| compound | case | functional | remark | formation energy w.r.t. H$_2$O(g) + H$_2$(g) [eV] | adsorption energy penalty vs. the clean surface (positive = weaker binding) [eV] |
|---|---|---|---|---|---|
| OH adsorbed on Mo(110) with a precoverage of 10.7 CO nm⁻² | supercell area of 1.12 nm² | r2SCAN+rVV10//rev-vdW-DF2 | the same calculation in rev-vdW-DF2 missed its lab check on clean surfaces | -1.08 | 0.48 |